First-principles data

Task: estimate the harmonic transition-state theory on optB88-vdW//rev-vdW-DF2 result for Al(CH3)2Br(a) → Al(CH3)Br(a) + CH3(a) on the molybdenum (321) surface (remark: the same calculation in rev-vdW-DF2 missed its lab check on barriers; the saddle is mainly another motion than the bond's breaking; further bonds break past the saddle).
Answer: log10 of the forward rate coefficient in s⁻¹ at 200 °C 12.7, log10 of the forward rate coefficient in s⁻¹ at 300 °C 12.7, log10 of the forward rate coefficient in s⁻¹ at 400 °C 12.8, common logarithm of the rate constant of the back reaction in s⁻¹ per site, at 300 °C and unit coverages 8.6 and log10 of the reaction probability per gas-surface collision at 300 °C 0.0

Task: estimate the r2SCAN+rVV10 result for Mg-doped, O-deficient tetragonal HfO2 (P42/nmc) with Mg on 6.25% of cation sites and compensating vacancies on 3.12% of O sites (ε_xx = ε_yy = +2% referred to the polar phase's (111) plane, this phase's own lowest-energy orientation, one SQS realization, Hf30Mg2O62) (remark: not checked against measurements; the tetragonal cell is distorted, and is tetragonal only on average).
Answer: average high-frequency dielectric constant ε_∞ 4.60

Q: What does r²SCAN give for strontium iridium germanide (SrIrGe3) [I4mm, no. 107]?
A: The lattice parameter a is 4.478 angstrom and the lattice parameter c is 10.101 angstrom.

Task: estimate the LAK on r2SCAN geometries result for an H atom (of a hydroxyl; nearest O at 0.979 and 2.01 Å; its O has Zn at 1.91 Å (which has 4 O), Ga at 2.13 Å (5 O), In at 2.31 Å (6 O)) at interstitial H (charge +1; as a hydroxyl; nearest metals Zn at 2.2 Å, In at 2.5 Å, In at 2.6 Å, Ga at 2.6 Å and In at 2.7 Å) in amorphous InGaZnO4 (remark: such values missed their lab check, which had only other elements; a learned potential made the glass).
Answer: electric quadrupole coupling constant C_Q of the ²H nucleus 0.251 MHz and electric-field-gradient (EFG) asymmetry η 0.04

Q: What does transition-state theory on optB88-vdW//r2SCAN+rVV10 give for the reaction N-H* + Ru(dmpd)2 → N-Ru(dmpd)* + Hdmpd (Ru(dmpd)2 = bis(2,4-dimethylpentadienyl)ruthenium) on amorphous Si3N4 surface with 4.3 NH2 nm⁻² and 4.3 NH nm⁻² (1.16 nm² periodic slab, gas held at 10 Pa) (remark: r2SCAN+rVV10 missed its lab check on sticking probabilities; its edge-sharing tetrahedra may be unusually reactive; one patch of a glass that a learned potential made; the slab has a lower form)?
A: The log10(r_net / s⁻¹) per site at 150 °C, competing reactions neglected is -6.3, the log10(r_net / s⁻¹) per site at 250 °C, competing reactions neglected is -3.9, the log10(r_net / s⁻¹) per site at 350 °C, competing reactions neglected is -2.7 and the log10(r_net / s⁻¹) per site at 450 °C, competing reactions neglected is -2.4.

Task: estimate the r²SCAN result for the N-terminated rock-salt TaN(111) / CsCl-type NiAl(110) junction (from bottom to top, interface supercell of 11:8 surface cells, strain no more than 1.8%, close-packed rows 8° off those of the crystal before) (remark: this method missed its lab check; an idealized interface).
Answer: work of adhesion (W_adh) between the lower TaN slab and the upper NiAl slab 1.27 J/m²

Task: estimate the RPBE result for fcc Cu Σ11 (113)[1-10] symmetric tilt grain boundary containing Sc solute (1 solute atom per 0.85 nm²) (remark: the same calculation in r2SCAN missed its lab check).
Answer: segregation energy at the most stable site, relative to a substitutional site in bulk Cu (negative = favorable segregation) -0.30 eV

Task: estimate the r2SCAN-D4/SMD//B3LYP-D4 with no outer waters result for the aqueous conversion of [Fe(C2H5NO2)(OH)(H2O)4]²⁺ (octahedral, sextet, ligand bound by 1 carboxyl O, protonated at amine N) to [Fe(C2H4NO2)(H2O)4]²⁺ (octahedral, sextet, ligand bound by 1 amine N and 1 carboxyl O) (balanced by liquid water; ligand, in any protonation state: glycinate) (remark: not checked against measurements).
Answer: standard Gibbs energy difference (products − reactants) at 25 °C 21.7 kJ/mol